- Y2GeO5 (yttrium oxyorthogermanate) (space group #15): r2SCAN bulk modulus divided by modulus of rigidity 1.58, longitudinal acoustic velocity 5.64 km/s, transverse wave speed c_T 3.31 km/s, average acoustic velocity 3.67 km/s, Debye characteristic temperature 452 K, minimum lattice contribution to the thermal conductivity 1.2 W/(m·K)
- Y3VO5(OH)3 (space group P21/m): r2SCAN+U bulk modulus divided by modulus of rigidity 2.13, longitudinal acoustic velocity 6.62 km/s, transverse wave speed c_T 3.56 km/s, average acoustic velocity 3.97 km/s, Debye characteristic temperature 535 K, minimum lattice contribution to the thermal conductivity 1.6 W/(m·K)
- Y4Fe3B6 (space group #12): r2SCAN (remark: metallic, and in good metals electrons carry most of the heat) bulk modulus divided by modulus of rigidity 2.34, longitudinal acoustic velocity 5.46 km/s, transverse wave speed c_T 2.85 km/s, average acoustic velocity 3.18 km/s, Debye characteristic temperature 394 K, minimum lattice contribution to the thermal conductivity 1.1 W/(m·K)
- C9H13N4NdO9 (space group #2): r2SCAN+rVV10 bulk modulus divided by modulus of rigidity 1.92, longitudinal acoustic velocity 4.92 km/s, transverse wave speed c_T 2.73 km/s, average acoustic velocity 3.04 km/s, Debye characteristic temperature 436 K, minimum lattice contribution to the thermal conductivity 1.3 W/(m·K)